First-principles data

Q: What does PBE0@PBE give for AlTaO4 (I-4m2) (-3% biaxial strain in the (001) plane)?
A: The theoretical band gap is 4.84 eV.

Q: What does HSE06@PBE give for Ga2AlP2As (P3m1)?
A: The theoretical band gap is 2.16 eV.

Q: What does GW (G₀W₀@PBE) give for SiO2 (Fd-3m) (+2% biaxial strain in the (110) plane)?
A: The theoretical band gap is 8.27 eV.
Experimentally, unstrained SiO2 (quartz, P3121) has a band gap of 9.0 eV (approximate).

Q: What does HSE06@PBE give for MgZn5O6 (P3m1)?
A: The theoretical band gap is 2.69 eV.